Simulation summary

compound	symmetry	system	method	remark	result	observed
NaSmS2	R-3m	-	r2SCAN	-	phonon cutoff frequency 308 cm^-1; zone-center wavenumber ν_LO of the highest longitudinal mode 308 cm^-1; average phonon wavenumber 173 cm^-1; Θ_D from the first moment of the phonon DOS 332 K; width of the widest forbidden frequency range between phonon bands 0 cm^-1; zero-point energy 32.2 meV per atom	-
CaWO4	I4_1/a	-	r2SCAN	-	phonon cutoff frequency 931 cm^-1; average phonon wavenumber 375 cm^-1; Θ_D from the first moment of the phonon DOS 719 K; width of the widest forbidden frequency range between phonon bands 328 cm^-1; zero-point energy 69.7 meV per atom; constant-volume specific heat capacity at 298 K 0.389 J g⁻¹ K⁻¹	Debye temperature 348.1 K (tetragonal, 295 K, from elastic constants, Hill average of single-crystal elastic constants)
CuO	P42/mmc	-	r2SCAN	-	sum of the elastic compliance constants s11 and s12 at 0 K 4.16 1/TPa; S13 at 0 K -1.29 1/TPa; S33 at 0 K 3.31 1/TPa	-
Ca3Ga4O9	Cmm2	at 600 K	r2SCAN	-	phonon frequency below which 50% of the heat is carried for a grain size of 100 nm 56 cm^-1; phonon frequency below which 90% of the heat is carried for a grain size of 100 nm 242 cm^-1	-
CoAl2Si2	C2/m	-	r2SCAN	-	phonon cutoff frequency 439 cm^-1; average phonon wavenumber 266 cm^-1; Θ_D from the first moment of the phonon DOS 511 K; width of the widest forbidden frequency range between phonon bands 0 cm^-1; zero-point energy 49.5 meV per atom; constant-volume specific heat capacity at 298 K 0.637 J g⁻¹ K⁻¹	-
BaCaAl4O8	Imm2	-	r2SCAN	-	mean force-constant self-term for Ba 88 N/m; mean force-constant self-term for Ca 112 N/m; mean force-constant self-term for Al 474 N/m; mean force-constant self-term for O 270 N/m	-
Li2Sn(OH)6	P2_1/c	conduction electrons	HSE06 with spin–orbit coupling	-	(PF/τ)_max (300 K) 2.9 ×10¹⁰ W/(m K² s); (PF/τ)_max (600 K) 8.0 ×10¹⁰ W/(m K² s); (PF/τ)_max (900 K) 15 ×10¹⁰ W/(m K² s)	-
AlN	F-43m	electrons	HSE06 with spin–orbit coupling	-	(PF/τ)_max (300 K) 7.8 ×10¹⁰ W/(m K² s); (PF/τ)_max (600 K) 22 ×10¹⁰ W/(m K² s); (PF/τ)_max (900 K) 39 ×10¹⁰ W/(m K² s)	-
Ag2PdF6	P4_2/mnm	-	r2SCAN with spin–orbit coupling	The undoped crystal's own electrons and holes change the coefficient by 10 μV/K or more up to 10¹⁸ per cm³ at 600 K and up to 10²⁰ at 900 K, and the second set's often at heavier doping and lower temperature too. Those values, of which some even have their sign reversed, hang on the gap, and on giving electrons and holes the same relaxation time. r2SCAN usually makes a gap too narrow. HSE06 gives these bands a gap of 1.92 eV; The holes are so heavy that they may hop rather than move in bands, which the calculation assumes	undoped Seebeck coefficient α at 600 K (scattering rate ∝ DOS) -851 μV K⁻¹; undoped Seebeck coefficient α at 900 K (scattering rate ∝ DOS) -568 μV K⁻¹	-
AgIO4	I4_1/a	conduction electrons	HSE06 with spin–orbit coupling	-	thermopower at 600 K for a doping level of 1e+18 cm⁻³ -462 μV K⁻¹; thermopower at 600 K for a doping level of 1e+19 cm⁻³ -267 μV K⁻¹; thermopower at 600 K for a doping level of 1e+20 cm⁻³ -103 μV K⁻¹	-
Ca2CoTeO6	P21/c	-	HSE06	-	high-frequency dielectric constant 3.73; n 1.93; double refraction 0.013; below-bandgap Fresnel reflectance 0.101; electronic polarizability 13.4 Å³ per formula unit	-
ScCr2VO6	R3	at 600 K	r2SCAN+U	-	κ_ph ∥ a 8.6 W/(m K); lattice thermal conductivity along the b axis 8.6 W/(m K); lattice thermal conductivity along the c axis 8.5 W/(m K)	-